DFT results

Q: What does HSE06 hybrid DFT give for ordered Mg0.75Hg0.25S0.5Se0.5 in #25?
A: The frequency of the highest optical mode at Γ in the computed cell is 342.7 1/cm.

Q: What does r2SCAN+D3(BJ) give for AlSe2 in #12?
A: The frequency of the highest optical mode at Γ in the computed cell is 393.9 1/cm.

Q: What does HSE12 give for CaZnTe2 in #162?
A: The frequency of the highest optical mode at Γ in the computed cell is 233.6 1/cm.

Q: What does r2SCAN+D3(BJ)-ATM give for KRbZnSnTe4 in #23?
A: The frequency of the highest optical mode at Γ in the computed cell is 202.7 1/cm.

Task: estimate the MACE-MPA-0 (machine-learned potential) result for calcium disilicide in #212.
Answer: frequency of the highest optical mode at Γ in the computed cell 382.1 1/cm

Q: What does HSE06 hybrid DFT give for Rb2PdCl2FBr in Amm2?
A: The frequency of the highest optical mode at Γ in the computed cell is 418.4 1/cm.

Q: What does GGA-PBEsol give for ordered Li3As0.5P0.5 in #187 (1/1 SL)?
A: The frequency of the highest optical mode at Γ in the computed cell is 480.2 1/cm.

Task: estimate the PET-OMat-S (machine-learned potential) result for ordered BaAgP0.5As0.5 in #38.
Answer: frequency of the highest optical mode at Γ in the computed cell 239.5 1/cm

Q: What does r2SCAN meta-GGA give for CaHN in Ama2?
A: The frequency of the highest optical mode at Γ in the computed cell is 3281 1/cm.

Q: What does r2SCAN meta-GGA give for SnGeS4 in I-4?
A: The frequency of the highest optical mode at Γ in the computed cell is 410.1 1/cm and the mixing enthalpy with respect to I-42d GeS2 and I-42d SnS2 is -4.272 meV per atom.

Task: estimate the r2SCAN meta-GGA result for FrCsAgGaF6 in #216.
Answer: frequency of the highest optical mode at Γ in the computed cell 507.0 1/cm and mixing enthalpy with respect to Fm-3m Fr2AgGaF6 and Fm-3m Cs2AgGaF6 0.889 meV per atom

Q: What does GGA-PBEsol give for Ga2CO in #115?
A: The frequency of the highest optical mode at Γ in the computed cell is 748.9 1/cm.